{"formula": "BaSi2O5", "sg": "C2/c", "case": "N on O's site, site 8f at 0.24 0.44 0.78", "xc": "DFT-HSE06", "ε(+/0) − Ev [eV]": 0.64, "Ec − ε(+/0) [eV]": 5.93, "ε(0/-) − Ev [eV]": 2.57, "Ec − ε(0/-) [eV]": 4.00}
{"formula": "Y4GeO8", "sg": "No. 62", "case": "Ge-on-Y antisite, on the 8d position, fractional coordinates 0.1, 0.01, 0.53", "xc": "r2SCAN with HSE06 band edges", "ε(+/-) − Ev [eV]": 3.01, "Ec − ε(+/-) [eV]": 1.99}
{"formula": "AgNiSbS3", "sg": "P212121", "case": "Ag vacancy", "xc": "r2SCAN with HSE06 band edges", "remark": "further charges may be stable", "ε(0/-) − Ev [eV]": 0.07, "Ec − ε(0/-) [eV]": 1.66}
{"formula": "K4Na2Si6O15", "sg": "No. 15", "case": "O vacancy defect, 8f (0.14, 0.11, 0.62)", "xc": "DFT-HSE06", "remark": "further charges may be stable", "ε(2+/0) − Ev [eV]": 3.13, "Ec − ε(2+/0) [eV]": 2.86}